Computed values

| formula | space group | system | method | lowest optical phonon at the zone centre (negative if imaginary) [cm⁻¹] |
|---|---|---|---|---|
| Hf3GeSn2 | P3m1 | - | r2SCAN | 23.81 |
| BiTeSe | C2/m | - | PBEsol | 39.64 |
| Sr2TeI2 | P-3m1 | (0001) biaxial strain, ε∥ = +2%, ε⊥ = 0 | rVV10 | 42.71 |
| Pt2CuAl | Pmmm | - | PET-MAD-S 1.6 (machine-learned potential) | 91.25 |
| Zr3NbSi4 | Pm | - | MACE-MPA-0 (machine-learned potential) | 124.6 |
| CuHg2BS4 | I-4 | uniaxially strained by +1.5% along [100] | PET-OMat-S (machine-learned potential) | 33.53 |
| ordered Si0.1Ge0.9 | I-4m2 | - | Tersoff (force field) | 81.54 |
| Y3Sc2GaN6 | C2/m | - | PBEsol | -175.8 |